Relaxed structures from a DFT study of Sb on Si's site at the Frank partial of vacancy type in Si (Fd-3m)

They can include metastable forms and reference structures, such as a clean host or a free molecule. Learned potentials proposed many of the starting structures, and made any amorphous part.

The defect in the dipole's cell (SbSi615, net moment 1 μB), relaxed in r2SCAN:
616
Lattice="21.269 -20.057 -2.2998 19.0102 20.057 1.6686 0 0 15.3992" pbc="T T T"
Si 31.862 -7.056 -0.562
Si 34.041 -6.058 -0.588
Si 34.06 -3.667 -0.611
Si 29.582 -3.173 -0.613
Si 36.289 -2.792 -0.625
Si 23.002 -13.383 -0.36
Si 23.031 -11.032 -0.365
Si 29.716 -10.599 -0.449
Si 25.259 -10.162 -0.396
Si 25.291 -7.804 -0.396
Si 20.738 -7.297 -0.357
Si 27.48 -6.804 -0.438
Si 20.73 -4.99 -0.352
Si 27.503 -4.431 -0.422
Si 22.931 -4.215 -0.363
Si 18.594 -1.135 -0.365
Si 18.456 -17.277 -0.332
Si 20.724 -16.522 -0.344
Si 20.747 -14.172 -0.339
Si 16.189 -13.318 -0.299
Si 16.201 -10.955 -0.291
Si 18.483 -10.339 -0.327
Si 18.499 -8.021 -0.335
Si 14.018 -6.877 -0.289
Si 14.035 -4.543 -0.326
Si 16.341 -4.168 -0.342
Si 22.756 -1.935 -0.291
Si 11.758 -9.706 -0.189
Si 11.729 -7.321 -0.159
Si 24.865 -1.113 -0.22
Si 7.359 -6.047 -0.077
Si 24.845 1.155 -0.123
Si 7.393 -3.631 -0.039
Si 9.662 -2.883 -0.045
Si 2.824 -0.381 0.043
Si 27.126 1.385 0.031
Si 7.313 0.441 0.132
Si 9.549 -0.347 0.244
Si 30.739 0.359 1.055
Si 32.972 -0.429 1.187
Si 30.739 -3.899 1.316
Si 32.915 -2.871 1.301
Si 13.178 -1.365 1.279
Si 39.711 -0.38 1.303
Si 37.466 0.395 1.278
Si 30.725 -6.325 1.366
Si 15.456 -1.137 1.435
Si 30.622 2.909 1.408
Si 32.891 3.661 1.364
Si 32.924 6.08 1.411
Si 26.373 -13.256 1.537
Si 26.4 -10.88 1.524
Si 28.58 -9.881 1.482
Si 28.618 -7.493 1.476
Si 24.127 -7.138 1.537
Si 26.313 -3.861 1.527
Si 15.431 1.128 1.531
Si 28.541 7.402 1.526
Si 28.512 9.777 1.543
Si 21.87 -17.287 1.578
Si 24.126 -16.488 1.57
Si 17.322 -14.123 1.616
Si 24.146 -14.125 1.561
Si 19.6 -13.421 1.59
Si 19.626 -11.082 1.592
Si 21.88 -10.315 1.565
Si 15.109 -10.093 1.642
Si 21.899 -7.982 1.563
Si 15.106 -7.748 1.629
Si 17.397 -7.242 1.593
Si 17.418 -4.944 1.583
Si 24.123 -4.81 1.553
Si 19.636 -4.226 1.576
Si 12.965 -3.652 1.597
Si 19.607 -1.921 1.568
Si 21.75 -1.15 1.629
Si 17.539 1.95 1.605
Si 26.26 6.913 1.621
Si 24.08 10.983 1.62
Si 24.096 13.345 1.628
Si 12.835 -10.643 1.715
Si 26.071 -1.572 1.71
Si 21.701 1.151 1.679
Si 17.355 4.228 1.679
Si 23.924 4.191 1.673
Si 12.772 4.423 1.738
Si 26.221 4.58 1.672
Si 19.555 5.006 1.671
Si 19.546 7.313 1.677
Si 14.991 7.807 1.713
Si 21.784 8.041 1.658
Si 15.024 10.166 1.713
Si 21.8 10.36 1.651
Si 17.251 11.042 1.685
Si 17.283 13.394 1.68
Si 19.538 14.187 1.662
Si 19.568 16.537 1.668
Si 21.84 17.292 1.662
Si 8.41 -6.982 1.837
Si 10.657 -6.364 1.791
Si 10.661 -3.947 1.839
Si 23.843 1.918 1.781
Si 12.801 6.8 1.752
Si 10.564 10.598 1.764
Si 3.98 -3.551 1.912
Si 6.249 -2.799 1.903
Si 3.998 2.8 1.944
Si 10.693 3.147 1.933
Si 6.232 3.66 1.935
Si 6.242 6.054 1.909
Si 8.419 7.055 1.876
Si 6.198 -0.386 2.031
Si 27.686 0.134 2.016
Si 3.961 0.408 1.98
Si 10.566 0.682 2.225
Si 29.724 -0.671 2.93
Si 12.605 -0.117 3.147
Si 34.089 0.404 3.136
Si 34.053 -3.652 3.231
Si 29.591 -3.141 3.227
Si 36.287 -2.789 3.223
Si 36.325 -0.395 3.188
Si 31.866 -7.055 3.289
Si 34.041 -6.048 3.257
Si 34.034 2.819 3.271
Si 36.305 3.57 3.261
Si 29.717 -10.597 3.401
Si 27.482 -6.796 3.412
Si 27.513 -4.419 3.426
Si 16.451 -1.9 3.38
Si 29.619 3.983 3.357
Si 29.622 6.404 3.401
Si 31.867 7.025 3.352
Si 18.444 -17.277 3.51
Si 20.717 -16.523 3.503
Si 20.745 -14.172 3.51
Si 23.001 -13.383 3.489
Si 16.186 -13.321 3.549
Si 23.031 -11.031 3.484
Si 18.482 -10.341 3.522
Si 25.259 -10.16 3.454
Si 18.497 -8.022 3.515
Si 25.292 -7.801 3.454
Si 20.737 -7.298 3.493
Si 20.728 -4.992 3.498
Si 14.034 -4.546 3.523
Si 16.34 -4.17 3.507
Si 22.929 -4.216 3.487
Si 18.594 -1.137 3.483
Si 18.544 1.163 3.534
Si 14.223 1.584 3.451
Si 25.171 10.122 3.539
Si 27.439 10.694 3.48
Si 16.199 -10.958 3.558
Si 14.017 -6.88 3.559
Si 22.753 -1.937 3.558
Si 24.861 -1.115 3.629
Si 20.686 1.935 3.596
Si 27.315 3.676 3.58
Si 13.971 3.869 3.638
Si 20.642 4.241 3.595
Si 16.159 4.82 3.614
Si 22.855 4.965 3.596
Si 16.157 7.147 3.63
Si 22.884 7.263 3.581
Si 25.172 7.778 3.551
Si 18.383 7.996 3.606
Si 18.403 10.328 3.605
Si 13.884 10.884 3.645
Si 20.656 11.1 3.581
Si 13.914 13.258 3.633
Si 20.684 13.438 3.583
Si 16.138 14.135 3.608
Si 22.96 14.143 3.56
Si 16.163 16.499 3.6
Si 18.419 17.299 3.595
Si 11.758 -9.713 3.657
Si 11.727 -7.325 3.689
Si 24.835 1.151 3.728
Si 11.666 7.494 3.689
Si 11.703 9.883 3.683
Si 7.357 -6.041 3.774
Si 7.392 -3.627 3.813
Si 9.662 -2.882 3.806
Si 9.561 6.324 3.8
Si 2.824 -0.381 3.893
Si 0.578 0.393 3.868
Si 27.112 1.384 3.883
Si 7.368 2.876 3.863
Si 9.548 3.894 3.851
Si 7.314 0.441 3.982
Si 9.549 -0.347 4.094
Si 30.74 0.362 4.913
Si 32.974 -0.428 5.034
Si 13.178 -1.366 5.129
Si 37.462 0.395 5.126
Si 30.724 -6.32 5.212
Si 30.739 -3.888 5.158
Si 32.919 -2.865 5.151
Si 39.709 -0.38 5.152
Si 30.62 2.903 5.225
Si 32.888 3.656 5.212
Si 28.58 -9.879 5.331
Si 28.619 -7.49 5.324
Si 15.456 -1.138 5.285
Si 32.922 6.074 5.257
Si 28.552 7.361 5.347
Si 21.87 -17.286 5.423
Si 24.126 -16.488 5.418
Si 24.146 -14.125 5.41
Si 19.599 -13.422 5.439
Si 26.373 -13.255 5.386
Si 19.625 -11.083 5.441
Si 26.401 -10.879 5.373
Si 21.88 -10.315 5.414
Si 21.899 -7.982 5.413
Si 17.395 -7.242 5.443
Si 24.126 -7.138 5.386
Si 17.416 -4.944 5.433
Si 24.124 -4.811 5.401
Si 19.634 -4.227 5.426
Si 26.314 -3.861 5.375
Si 12.965 -3.653 5.447
Si 19.605 -1.921 5.418
Si 15.431 1.128 5.381
Si 28.519 9.748 5.378
Si 17.322 -14.123 5.464
Si 15.108 -10.094 5.491
Si 15.105 -7.75 5.478
Si 21.747 -1.15 5.479
Si 21.697 1.15 5.531
Si 17.539 1.949 5.455
Si 17.351 4.227 5.53
Si 23.942 4.186 5.514
Si 26.247 4.568 5.502
Si 19.549 5.006 5.521
Si 26.264 6.904 5.468
Si 19.545 7.313 5.527
Si 21.783 8.042 5.508
Si 21.799 10.36 5.502
Si 17.251 11.042 5.535
Si 24.079 10.983 5.47
Si 24.095 13.345 5.478
Si 17.283 13.394 5.53
Si 19.538 14.187 5.512
Si 19.568 16.537 5.518
Si 21.84 17.292 5.512
Si 12.834 -10.645 5.564
Si 10.658 -6.367 5.639
Si 26.066 -1.575 5.56
Si 23.839 1.915 5.633
Si 12.773 4.421 5.588
Si 12.801 6.798 5.601
Si 14.991 7.806 5.563
Si 15.024 10.165 5.564
Si 10.567 10.598 5.615
Si 8.412 -6.99 5.679
Si 10.661 -3.949 5.688
Si 8.421 7.056 5.726
Si 3.98 -3.551 5.762
Si 6.248 -2.797 5.754
Si 3.962 0.409 5.83
Si 4.001 2.802 5.794
Si 10.692 3.146 5.782
Si 6.234 3.662 5.785
Si 6.244 6.055 5.759
Si 6.198 -0.386 5.882
Si 27.683 0.127 5.861
Si 10.567 0.681 6.075
Si 29.72 -0.678 6.775
Si 36.325 -0.395 7.038
Si 12.605 -0.118 6.996
Si 34.089 0.402 6.985
Si 31.867 -7.06 7.132
Si 34.041 -6.049 7.107
Si 34.054 -3.654 7.079
Si 29.595 -3.146 7.077
Si 36.287 -2.789 7.073
Si 34.036 2.816 7.116
Si 36.306 3.569 7.11
Si 29.716 -10.599 7.249
Si 16.451 -1.9 7.231
Si 29.619 3.978 7.178
Si 29.622 6.399 7.245
Si 31.866 7.023 7.198
Si 20.724 -16.521 7.35
Si 23.002 -13.382 7.338
Si 23.032 -11.03 7.334
Si 25.261 -10.159 7.304
Si 25.293 -7.799 7.303
Si 20.736 -7.299 7.342
Si 27.484 -6.796 7.262
Si 20.727 -4.992 7.347
Si 27.512 -4.418 7.275
Si 22.928 -4.218 7.336
Si 18.594 -1.136 7.334
Si 14.222 1.584 7.301
Si 27.442 10.682 7.315
Si 18.456 -17.277 7.353
Si 20.747 -14.171 7.358
Si 16.188 -13.321 7.397
Si 16.199 -10.958 7.407
Si 18.482 -10.341 7.371
Si 18.496 -8.022 7.364
Si 14.017 -6.879 7.409
Si 14.034 -4.546 7.373
Si 16.34 -4.169 7.357
Si 22.748 -1.938 7.408
Si 18.543 1.163 7.385
Si 20.685 1.935 7.447
Si 27.317 3.669 7.425
Si 20.644 4.241 7.44
Si 22.859 4.963 7.433
Si 22.886 7.261 7.428
Si 25.174 7.775 7.396
Si 25.171 10.12 7.385
Si 20.655 11.1 7.431
Si 20.684 13.438 7.433
Si 22.96 14.143 7.41
Si 16.161 16.5 7.449
Si 18.418 17.3 7.444
Si 11.758 -9.712 7.506
Si 11.728 -7.324 7.539
Si 24.856 -1.118 7.479
Si 13.971 3.869 7.49
Si 16.159 4.819 7.465
Si 16.158 7.146 7.48
Si 11.667 7.492 7.539
Si 18.383 7.995 7.456
Si 11.705 9.879 7.531
Si 18.403 10.328 7.455
Si 13.882 10.885 7.493
Si 13.911 13.263 7.48
Si 16.138 14.136 7.458
Si 7.359 -6.048 7.62
Si 24.835 1.149 7.578
Si 9.561 6.322 7.65
Si 7.393 -3.632 7.661
Si 9.662 -2.884 7.655
Si 2.824 -0.381 7.742
Si 0.579 0.393 7.716
Si 27.114 1.376 7.73
Si 7.368 2.876 7.714
Si 9.549 3.893 7.701
Si 7.314 0.441 7.832
Si 9.549 -0.347 7.943
Si 30.737 0.347 8.755
Si 32.973 -0.435 8.88
Si 30.747 -3.914 8.998
Si 32.917 -2.877 9.002
Si 13.178 -1.366 8.979
Si 39.713 -0.381 9.001
Si 37.469 0.395 8.972
Si 30.624 2.892 9.042
Si 30.729 -6.335 9.058
Si 15.456 -1.137 9.135
Si 32.89 3.655 9.057
Si 32.923 6.074 9.103
Si 26.372 -13.257 9.236
Si 26.399 -10.882 9.223
Si 28.579 -9.884 9.181
Si 28.618 -7.497 9.173
Si 24.125 -7.14 9.236
Si 26.311 -3.867 9.224
Si 15.43 1.128 9.232
Si 28.547 7.373 9.183
Si 28.516 9.757 9.223
Si 21.868 -17.287 9.274
Si 24.125 -16.489 9.268
Si 17.324 -14.121 9.313
Si 24.145 -14.126 9.26
Si 19.601 -13.421 9.288
Si 19.626 -11.082 9.29
Si 21.88 -10.315 9.264
Si 15.111 -10.092 9.34
Si 21.898 -7.983 9.262
Si 15.107 -7.747 9.328
Si 17.397 -7.241 9.293
Si 17.417 -4.943 9.282
Si 24.122 -4.813 9.25
Si 19.636 -4.226 9.276
Si 12.965 -3.654 9.296
Si 19.606 -1.921 9.268
Si 21.748 -1.15 9.33
Si 17.538 1.949 9.306
Si 26.231 4.572 9.336
Si 26.262 6.907 9.316
Si 24.081 10.982 9.318
Si 24.096 13.344 9.326
Si 12.836 -10.641 9.414
Si 26.059 -1.58 9.41
Si 21.699 1.15 9.381
Si 17.355 4.227 9.38
Si 23.931 4.187 9.357
Si 12.772 4.422 9.439
Si 19.555 5.006 9.37
Si 19.546 7.312 9.376
Si 14.991 7.806 9.412
Si 21.784 8.04 9.356
Si 15.024 10.165 9.411
Si 21.8 10.359 9.35
Si 17.251 11.042 9.384
Si 17.283 13.394 9.379
Si 19.538 14.187 9.361
Si 19.568 16.537 9.366
Si 21.84 17.292 9.361
Si 8.412 -6.99 9.53
Si 10.657 -6.367 9.49
Si 10.661 -3.948 9.538
Si 23.841 1.916 9.483
Si 12.801 6.799 9.452
Si 10.566 10.594 9.46
Si 3.98 -3.551 9.611
Si 6.249 -2.8 9.602
Si 3.998 2.8 9.643
Si 10.692 3.146 9.633
Si 6.232 3.661 9.635
Si 6.242 6.054 9.608
Si 8.419 7.055 9.575
Si 6.198 -0.387 9.731
Si 27.676 0.12 9.712
Si 3.961 0.408 9.679
Si 10.566 0.681 9.925
Si 29.701 -0.762 10.575
Si 12.604 -0.118 10.846
Si 34.1 0.394 10.826
Si 34.063 -3.668 10.922
Si 29.58 -3.2 10.909
Si 36.292 -2.792 10.922
Si 36.335 -0.399 10.884
Si 34.061 2.812 10.946
Si 29.553 4.045 10.911
Si 31.866 -7.057 10.987
Si 34.043 -6.059 10.953
Si 36.324 3.57 10.953
Si 31.873 7.028 11.042
Si 29.717 -10.598 11.1
Si 27.474 -6.815 11.111
Si 27.501 -4.445 11.122
Si 16.452 -1.9 11.081
Si 29.619 6.437 11.088
Si 18.45 -17.28 11.209
Si 20.72 -16.524 11.202
Si 20.745 -14.174 11.209
Si 22.999 -13.386 11.188
Si 23.028 -11.035 11.184
Si 18.488 -10.334 11.221
Si 25.256 -10.167 11.154
Si 18.501 -8.017 11.214
Si 25.287 -7.811 11.152
Si 20.74 -7.295 11.192
Si 20.73 -4.989 11.197
Si 14.035 -4.545 11.223
Si 16.341 -4.169 11.207
Si 22.931 -4.215 11.186
Si 18.594 -1.136 11.184
Si 18.544 1.164 11.235
Si 14.222 1.584 11.152
Si 25.173 7.776 11.245
Si 25.171 10.121 11.235
Si 27.442 10.682 11.168
Si 16.202 -13.306 11.25
Si 16.206 -10.945 11.259
Si 14.018 -6.879 11.259
Si 22.752 -1.935 11.26
Si 24.86 -1.114 11.333
Si 20.686 1.936 11.297
Si 27.282 3.676 11.264
Si 13.972 3.869 11.339
Si 20.648 4.242 11.292
Si 16.16 4.82 11.314
Si 22.864 4.964 11.287
Si 16.158 7.147 11.33
Si 22.885 7.262 11.278
Si 18.384 7.995 11.306
Si 18.403 10.328 11.305
Si 13.884 10.883 11.341
Si 20.656 11.099 11.28
Si 13.914 13.258 11.326
Si 20.684 13.438 11.282
Si 16.139 14.135 11.306
Si 22.96 14.142 11.259
Si 16.164 16.498 11.296
Si 18.42 17.299 11.293
Si 11.76 -9.711 11.357
Si 11.728 -7.324 11.389
Si 24.844 1.153 11.427
Si 11.665 7.494 11.389
Si 11.703 9.883 11.382
Si 7.358 -6.047 11.471
Si 7.393 -3.631 11.511
Si 9.662 -2.884 11.505
Si 9.56 6.324 11.499
Si 2.824 -0.381 11.592
Si 0.578 0.393 11.566
Si 27.127 1.38 11.579
Si 7.367 2.876 11.563
Si 9.548 3.894 11.551
Si 7.314 0.44 11.681
Si 9.549 -0.347 11.793
Si 30.766 0.086 12.565
Si 33.037 -0.485 12.729
Si 13.178 -1.366 12.829
Si 37.465 0.393 12.825
Si 30.722 -6.324 12.912
Si 30.736 -3.895 12.858
Si 32.94 -2.904 12.851
Si 39.711 -0.381 12.852
Si 33.036 3.71 12.909
Si 28.579 -9.883 13.031
Si 28.617 -7.496 13.024
Si 15.456 -1.137 12.985
Sb 30.579 2.843 12.976
Si 32.935 6.111 12.958
Si 28.545 7.375 13.048
Si 21.868 -17.287 13.125
Si 24.125 -16.489 13.118
Si 24.144 -14.127 13.11
Si 19.603 -13.42 13.14
Si 26.372 -13.257 13.086
Si 19.627 -11.081 13.142
Si 26.4 -10.882 13.073
Si 21.881 -10.314 13.114
Si 21.9 -7.982 13.113
Si 17.399 -7.239 13.143
Si 24.127 -7.138 13.086
Si 17.419 -4.941 13.133
Si 24.125 -4.81 13.101
Si 19.637 -4.225 13.126
Si 26.316 -3.864 13.073
Si 12.965 -3.653 13.147
Si 19.607 -1.919 13.119
Si 15.43 1.128 13.081
Si 28.518 9.757 13.077
Si 17.326 -14.12 13.168
Si 15.113 -10.086 13.193
Si 15.108 -7.743 13.179
Si 21.749 -1.148 13.181
Si 21.702 1.152 13.23
Si 17.538 1.949 13.155
Si 17.355 4.228 13.229
Si 23.941 4.189 13.213
Si 26.244 4.58 13.2
Si 19.555 5.006 13.22
Si 26.26 6.913 13.168
Si 19.546 7.313 13.226
Si 21.784 8.041 13.207
Si 21.8 10.36 13.201
Si 17.251 11.042 13.234
Si 24.081 10.982 13.168
Si 24.095 13.344 13.176
Si 17.282 13.394 13.23
Si 19.538 14.186 13.211
Si 19.568 16.536 13.217
Si 21.84 17.292 13.211
Si 12.839 -10.633 13.266
Si 10.658 -6.366 13.339
Si 26.073 -1.575 13.259
Si 23.846 1.918 13.331
Si 12.772 4.422 13.288
Si 12.8 6.8 13.302
Si 14.99 7.807 13.263
Si 15.023 10.166 13.262
Si 10.566 10.597 13.314
Si 8.412 -6.989 13.38
Si 10.661 -3.949 13.388
Si 8.419 7.055 13.426
Si 3.98 -3.551 13.461
Si 6.249 -2.799 13.452
Si 3.962 0.408 13.529
Si 3.998 2.801 13.493
Si 10.692 3.147 13.482
Si 6.232 3.661 13.485
Si 6.243 6.054 13.458
Si 6.198 -0.387 13.581
Si 27.693 0.129 13.561
Si 10.566 0.681 13.775
Si 29.709 -0.724 14.491
Si 36.33 -0.397 14.74
Si 12.604 -0.117 14.696
Si 34.094 0.396 14.69
Si 34.065 2.813 14.839
Si 36.327 3.571 14.818
Si 16.452 -1.899 14.93
Si 31.873 7.038 14.908
Si 14.222 1.584 15.001
Si 29.61 6.488 14.983
Si 27.442 10.684 15.021
Si 18.545 1.165 15.084
Si 20.688 1.936 15.145
Si 29.54 4.116 15.073
Si 20.648 4.242 15.141
Si 22.864 4.965 15.138
Si 22.885 7.263 15.129
Si 25.172 7.779 15.1
Si 25.171 10.123 15.086
Si 20.656 11.099 15.131
Si 20.684 13.438 15.132
Si 22.96 14.142 15.11
Si 16.163 16.498 15.149
Si 18.419 17.299 15.144
Si 27.268 3.687 15.151
Si 13.972 3.869 15.189
Si 16.16 4.82 15.164
Si 16.158 7.147 15.18
Si 11.665 7.494 15.239
Si 18.384 7.995 15.155
Si 11.703 9.883 15.233
Si 18.403 10.328 15.155
Si 13.882 10.885 15.193
Si 13.912 13.261 15.18
Si 16.138 14.135 15.158
Si 9.56 6.323 15.35
Si 0.578 0.393 15.417
Si 7.367 2.876 15.413
Si 9.547 3.893 15.401
